Simulation summary

| formula | symmetry | case | method | remark | result | experimental value |
|---|---|---|---|---|---|---|
| ScBeCF | P6$_{3}$mc | - | AFQMC on cohesion (against r2SCAN) | - | cohesive energy correction ΔE$_{coh}$ from AFQMC -0.16 eV per atom | - |
| Co$_{3}$TiS$_{5}$ | P$\bar{6}$m2 | - | r2SCAN+rVV10 | - | highest magnetic moment on any atom 2.07 Bohr magnetons; magnetization 0.00 T; magnitude of the spin polarization at the Fermi level 0.00 %; energetic preference for ferromagnetism over the lowest-lying alternative ordering -60 meV per magnetic atom | - |
| Li$_{7}$SbS$_{2}$ (001) surface | Imm2 | - | r2SCAN+rVV10 | may be polar | surface energy 0.54 J/m^2 | - |
| TiAg4 | I4/m | - | DFT (r2SCAN) | - | bulk modulus K 111 GPa | - |
| LiBa3RuNb4O15 | Pmc21 | (012) surface | DFT (r2SCAN) | - | surface energy 0.99 J/m^2 | - |
| La$_{3}$Hf$_{2}$N$_{5}$ | I4/mmm | - | DFT (r2SCAN) | - | total magnetic moment per atom 0.00 Bohr magnetons per atom | - |
| CoP$_{2}$ | P2$_{1}$/c | - | DFT (r2SCAN) | - | E$_{coh}$ per atom 4.34 eV per atom | - |
| ZrTaV$_{2}$Se$_{6}$ | P$\bar{3}$c1 | - | r2SCAN+rVV10 | - | formation energy with respect to competing phases 53 meV/atom; E$_{coh}$ per atom 5.19 eV per atom; total DOS at the Fermi energy 0.18 per eV per atom | - |
| LuFe3CoB | P6/mmm | - | DFT (r2SCAN) | - | volume 12.8 Å³/atom | - |
| K2NaCr3H12 | C2/c | - | DFT (r2SCAN) | - | volume 11.2 Å³/atom | - |
| AuSnF$_{3}$ | P$\bar{1}$ | - | PET-MAD, harmonic, on a structure that the potential relaxed and DFT didn't | - | wavenumber of the lowest-lying q = 0 optical phonon computed with an ML potential (negative for an unstable mode) 6 cm^-1; highest Γ-point phonon frequency without LO-TO splitting (machine-learning potential) 590 cm^-1; lowest cell-doubling zone-boundary phonon frequency (MLIP, imaginary modes shown as negative) 3 cm^-1; imaginary soft-mode frequency from an ML potential (most negative value, 0 if none) 0 cm^-1; maximum phonon frequency (machine-learning potential) 596 cm^-1; first moment of the normalised phonon DOS from a machine-learned potential 218 cm^-1 | - |
| ScTi2Mn | I4/mmm | - | DFT (r2SCAN) | - | highest magnetic moment on any atom 3.80 Bohr magnetons; magnetization 0.01 T; magnitude of the spin polarization at the Fermi level 0.00 % | - |
| Ta$_{2}$NbO$_{8}$ | C2 | - | DFT (r2SCAN) | - | bulk modulus K 193 GPa | - |
| CuScO | R3 | - | DFT (r2SCAN) | - | volume 13.1 Å³/atom | - |
| Ir$_{4}$B | P6$_{3}$/mmc | - | DFT (r2SCAN) | - | volume 12.8 Å³/atom | - |
| MnTc3O8 | C222 | (101) surface | DFT (r2SCAN) | - | surface energy 1.05 J/m^2 | - |
| Mn2Ir | Cmcm | - | DFT (r2SCAN) | - | bulk modulus K 157 GPa | - |
| ZnV$_{3}$O$_{4}$ | Pm$\bar{3}$m | - | hybrid DFT (HSE06) | - | volume 9.9 Å³/atom | - |
| Zn$_{9}$Be$_{2}$Mn$_{2}$As$_{2}$Te$_{10}$ | P4$_{2}$/nmc | - | r2SCAN+rVV10 | - | formation energy -0.47 eV per atom | - |
| alpha-B$_{2}$O$_{3}$ | P3$_{1}$21 | - | diffusion Monte Carlo on cohesion (with LDA's fixed nodes) | - | DMC atomization energy per atom 6.73 eV per atom | cohesive energy = 6.4718 eV per atom (hexagonal, 0 K) |
| Ca$_{7}$Ru$_{2}$O$_{12}$ | R32 | - | DFT (r2SCAN) | - | mass per unit volume 4.10 g/cm³; formation energy with respect to competing phases 6 meV/atom; E$_{coh}$ per atom 5.52 eV per atom | - |
| ZrOSe | Pnma | - | r2SCAN+rVV10 | - | theoretical VBM–CBM gap 1.92 eV | - |
| Cu$_{2}$RuO$_{5}$ | Imma | - | DFT (r2SCAN) | - | formation energy -0.76 eV per atom | - |
| ErYSeO$_{6}$ | P2$_{1}$2$_{1}$2$_{1}$ | - | r2SCAN+rVV10 | - | formation energy -2.60 eV per atom | - |
| Ba$_{2}$Mn$_{2}$O$_{5}$ | C2 | transition: Néel | HSE06 fit to orders | - | molecular-field Néel point (HSE06 fit to ordered spin states) 382 K; paramagnetic Curie temperature θ$_{p}$ by energy-mapping analysis with HSE06 -207 K; magnon bandwidth from HSE06 energy mapping 62 meV; magnon speed from a fit to HSE06 energies of magnetic configurations 11.2 km/s | - |
| MnIr$_{3}$ (0001) surface | P6$_{3}$/mmc | - | DFT (r2SCAN) | - | WF 5.13 eV | - |
| Pd$_{3}$H$_{2}$ | R$\bar{3}$c | - | DFT (r2SCAN) | - | volume 10.1 Å³/atom | - |
| PtHfTeSe6 | P-31c | - | r2SCAN+rVV10 | - | mass per unit volume 7.12 g/cm³; formation energy with respect to competing phases 78 meV/atom; E$_{coh}$ per atom 4.10 eV per atom | - |
| Zn3CoTaN4 | P-1 | - | DFT (r2SCAN) | the magnetic order is undecided | highest magnetic moment on any atom 2.01 Bohr magnetons; magnetization 0.22 T | - |
| AuRuF7 | P212121 | - | r2SCAN+rVV10 | - | mass per unit volume 5.76 g/cm³; formation energy with respect to competing phases 0 meV/atom; E$_{coh}$ per atom 3.50 eV per atom | - |
| Ca3CSe | P63mc | - | DFT (r2SCAN) | - | highest magnetic moment on any atom 0.16 Bohr magnetons; magnetization 0.00 T; magnitude of the spin polarization at the Fermi level 0.00 % | - |
| Rb2N2Cl | Pmmm | - | DFT (r2SCAN) | - | formation energy -0.96 eV per atom | - |